First-principles data

With DFT (r2SCAN), we obtain for ZrO2 in the tetragonal P42/nmc structure with Gd replacing 6.25% of the cations, charge-balanced by vacancies on 1.56% of the O sites (+1% biaxial strain relative to the polar phase's (001) plane, lowest-energy orientation for this phase, one Zr30Gd2O63 SQS cell) (remark: not checked against measurements; the tetragonal cell is distorted, and is tetragonal only on average) a direction-averaged optical permittivity of 4.87.

Calculations on polar orthorhombic (Pca2_1) Hf0.5Zr0.5O2, La on 3.12% of cation sites, Sc on 3.12% of cation sites, compensating O vacancies on 1.56% of O sites (relaxed lattice parameters and positions (zero stress), one Hf15Zr15LaScO63 SQS, no configurational averaging) with r2SCAN+rVV10 (remark: not checked against measurements) yield a direction-averaged optical permittivity of 4.87.

With hybrid DFT (HSE06), we obtain for tetragonal (P42/nmc) ZrO2 with Sn on 3.12% of the cation sites and uncompensated vacancies on 1.56% of the O sites (stress-free, one quasi-random Zr31SnO63 cell) (remark: not checked against measurements) a direction-averaged optical permittivity of 4.81.

Calculations on P42/nmc Hf0.5Zr0.5O2 containing 6.25 cation% Al, 6.25 cation% Ga and compensating vacancies on 3.12% of O sites (relaxed lattice parameters and positions (zero stress), one Hf14Zr14Al2Ga2O62 SQS, no configurational averaging) with DFT (r2SCAN) (remark: not checked against measurements; the tetragonal cell is distorted, and is tetragonal only on average) yield a direction-averaged optical permittivity of 4.64.

Calculations on monoclinic (P21/c) ZrO2 with La on 12.5% of the cation sites, Ti on 6.25% of the cation sites and compensating vacancies on 3.12% of the O sites (stress-free, one quasi-random Zr26La4Ti2O62 cell) with r2SCAN+rVV10 (remark: not checked against measurements) yield a direction-averaged optical permittivity of 4.89.

With hybrid DFT (HSE06), we obtain for polar orthorhombic (Pca21) ZrO2 with Ga on 3.12% of the cation sites and Ta on 3.12% of the cation sites (stress-free, one quasi-random Zr30GaTaO64 cell) (remark: not checked against measurements) a direction-averaged optical permittivity of 4.68.

With r2SCAN+rVV10, we obtain for tetragonal (P42/nmc) ZrO2 doped with 12.5 at.% Ce (cation basis) (-2% biaxial strain relative to the polar phase's (001) plane, lowest-energy orientation for this phase, one Zr28Ce4O64 SQS cell) (remark: not checked against measurements) a direction-averaged optical permittivity of 5.36.

With DFT (r2SCAN), we obtain for tetragonal (P42/nmc) ZrO2 with Y on 12.5% of the cation sites and W on 6.25% of the cation sites (stress-free, one quasi-random Zr26Y4W2O64 cell) (remark: not checked against measurements; the tetragonal cell is distorted, and is tetragonal only on average) a direction-averaged optical permittivity of 4.99.

With DFT-LDA, we obtain for polar orthorhombic (Pca21) HfO2 with Ba on 6.25% of the cation sites and compensating vacancies on 3.12% of the O sites (relaxed lattice parameters and positions (zero stress), one Hf30Ba2O62 SQS, no configurational averaging) (remark: not checked against measurements) a direction-averaged optical permittivity of 5.11.

Calculations on Nb-doped m-ZrO2 (space group P21/c), 12.5% Nb and 3.12% charge-compensating vacancies on the cation sites (relaxed lattice parameters and positions (zero stress), one Zr27Nb4O64 SQS, no configurational averaging) with DFT (r2SCAN) (remark: not checked against measurements) yield a direction-averaged optical permittivity of 4.98.

Calculations on monoclinic P21/c ZrO2 with 12.5% cation-site Sc doping and 3.12% of O sites vacant for charge compensation (relaxed lattice parameters and positions (zero stress), one Zr28Sc4O62 SQS, no configurational averaging) with r2SCAN+rVV10 (remark: not checked against measurements) yield a direction-averaged optical permittivity of 4.76.

With DFT-LDA, we obtain for Hf0.5Zr0.5O2 in the tetragonal P42/nmc structure with Lu replacing 6.25% of the cations, charge-balanced by vacancies on 1.56% of the O sites (relaxed lattice parameters and positions (zero stress), one Hf15Zr15Lu2O63 SQS, no configurational averaging) (remark: not checked against measurements) a direction-averaged optical permittivity of 5.35.

With DFT-LDA, we obtain for P42/nmc HfO2 containing 6.25 cation% Y, 6.25 cation% Gd and compensating vacancies on 3.12% of O sites (relaxed lattice parameters and positions (zero stress), one Hf28Y2Gd2O62 SQS, no configurational averaging) (remark: not checked against measurements; the tetragonal cell is distorted, and is tetragonal only on average) a direction-averaged optical permittivity of 5.06.

Calculations on monoclinic (P21/c) HfO2 with Y on 12.5% of the cation sites and compensating vacancies on 3.12% of the O sites, with the dopants filling adjacent cation planes in turn, normal to the polar phase's a axis (no external stress, supercell composition Hf28Y4O62) with DFT (PBEsol) (remark: not checked against measurements) yield a direction-averaged optical permittivity of 4.80.

Calculations on polar orthorhombic (Pca2_1) Hf0.5Zr0.5O2, La on 3.12% of cation sites, Gd on 3.12% of cation sites, compensating O vacancies on 1.56% of O sites (relaxed lattice parameters and positions (zero stress), one Hf15Zr15LaGdO63 SQS, no configurational averaging) with DFT (PBEsol) (remark: not checked against measurements) yield a direction-averaged optical permittivity of 5.29.

Calculations on ZrO2 in the tetragonal P42/nmc structure with Li replacing 6.25% of the cations, charge-balanced by vacancies on 4.69% of the O sites (relaxed lattice parameters and positions (zero stress), one Zr30Li2O61 SQS, no configurational averaging) with r2SCAN+rVV10 (remark: not checked against measurements) yield a direction-averaged optical permittivity of 4.91.

With DFT (PBEsol), we obtain for monoclinic (P21/c) HfO2 with Al on 18.8% of the cation sites and compensating vacancies on 4.69% of the O sites (stress-free, one quasi-random Hf26Al6O61 cell) (remark: not checked against measurements) a direction-averaged optical permittivity of 4.61.

Calculations on tetragonal (P42/nmc) HfO2 with Ti on 12.5% of the cation sites (clamped to the polar phase's (001) plane at +2% biaxial strain, in its own lowest orientation, one quasi-random Hf28Ti4O64 cell) with DFT (r2SCAN) (remark: not checked against measurements; the tetragonal cell is distorted, and is tetragonal only on average) yield a direction-averaged optical permittivity of 4.78.

With DFT-LDA, we obtain for monoclinic (P21/c) Hf0.5Zr0.5O2 with La on 12.5% of the cation sites and compensating vacancies on 3.12% of the O sites (stress-free, one quasi-random Hf14Zr14La4O62 cell) (remark: not checked against measurements) a direction-averaged optical permittivity of 5.06.

Calculations on HfO2:Ce in the polar orthorhombic phase at 12.5% cation substitution, the dopants filling adjacent (010) cation planes in turn (no external stress, supercell composition Hf28Ce4O64) with DFT-LDA (remark: not checked against measurements) yield a direction-averaged optical permittivity of 5.51.

Calculations on tetragonal (P42/nmc) HfO2 with Y on 6.25% of the cation sites, compensating vacancies on 1.56% of the O sites and uncompensated vacancies on 3.12% of the O sites (stress-free, one quasi-random Hf30Y2O61 cell) with DFT (r2SCAN) (remark: not checked against measurements; the tetragonal cell is distorted, and is tetragonal only on average; the cell is held, and may deform if free) yield a direction-averaged optical permittivity of 4.98.

Calculations on polar orthorhombic (Pca21) HfO2 with Be on 9.38% of the cation sites and compensating vacancies on 4.69% of the O sites (relaxed lattice parameters and positions (zero stress), one Hf29Be3O61 SQS, no configurational averaging) with r2SCAN+rVV10 (remark: not checked against measurements; the polar phase is strongly distorted; a more distorted form of the stress-free polar phase is lower) yield a direction-averaged optical permittivity of 4.51.

Calculations on P21/c ZrO2 with 12.5% of the cations replaced by Lu and 12.5% by Ta (relaxed lattice parameters and positions (zero stress), one Zr24Lu4Ta4O64 SQS, no configurational averaging) with DFT (r2SCAN) (remark: not checked against measurements) yield a direction-averaged optical permittivity of 4.85.

Calculations on t-phase Hf0.5Zr0.5O2 (P42/nmc) doped with 6.25% La (cation-site basis) and 3.12% F (anion-site basis) (relaxed lattice parameters and positions (zero stress), one Hf15Zr15La2O62F2 SQS, no configurational averaging) with DFT (PBEsol) (remark: not checked against measurements) yield a direction-averaged optical permittivity of 5.27.

Calculations on polar orthorhombic (Pca21) ZrO2 with Ce on 6.25% of the cation sites, with the dopants filling adjacent cation planes in turn, normal to the polar phase's c axis (stress-free, Zr30Ce2O64 cell) with r2SCAN+rVV10 (remark: not checked against measurements) yield a direction-averaged optical permittivity of 5.18.

Calculations on tetragonal (P42/nmc) ZrO2 with La on 6.25% of the cation sites, Y on 6.25% of the cation sites and compensating vacancies on 3.12% of the O sites (stress-free, one quasi-random Zr28La2Y2O62 cell) with r2SCAN+rVV10 (remark: not checked against measurements) yield a direction-averaged optical permittivity of 4.98.

Calculations on Y+Ta co-substituted Hf0.5Zr0.5O2 with the tetragonal P42/nmc structure (cation-site fractions: 6.25% Y, 6.25% Ta) (-2% biaxial strain relative to the polar phase's (001) plane, lowest-energy orientation for this phase, one Hf14Zr14Y2Ta2O64 SQS cell) with DFT-LDA (remark: not checked against measurements) yield a direction-averaged optical permittivity of 5.40.

Calculations on monoclinic (P21/c) ZrO2 with Gd on 12.5% of the cation sites and Nb on 12.5% of the cation sites (stress-free, one quasi-random Zr24Gd4Nb4O64 cell) with r2SCAN+rVV10 (remark: not checked against measurements) yield a direction-averaged optical permittivity of 5.03.

With r2SCAN+rVV10, we obtain for polar orthorhombic (Pca21) HfO2 with N on 1.56% of the anion sites and F on 1.56% of the anion sites (stress-free, Hf32O62NF cell) (remark: not checked against measurements) a direction-averaged optical permittivity of 4.74.

With r2SCAN+rVV10, we obtain for tetragonal (P42/nmc) ZrO2 doped with 18.8 at.% Ge (cation basis) (relaxed lattice parameters and positions (zero stress), one Zr26Ge6O64 SQS, no configurational averaging) (remark: not checked against measurements) a direction-averaged optical permittivity of 4.93.

Calculations on monoclinic P21/c HfO2 with 6.25% cation-site Er doping and 1.56% of O sites vacant for charge compensation (relaxed lattice parameters and positions (zero stress), one Hf30Er2O63 SQS, no configurational averaging) with DFT (PBEsol) (remark: not checked against measurements) yield a direction-averaged optical permittivity of 4.87.

With DFT (r2SCAN), we obtain for ZrO2 in the monoclinic P21/c phase with cation-site fractions of 12.5% Y and 6.25% Ti and a compensating O-site vacancy fraction of 3.12% (relaxed lattice parameters and positions (zero stress), one Zr26Y4Ti2O62 SQS, no configurational averaging) (remark: not checked against measurements) a direction-averaged optical permittivity of 4.74.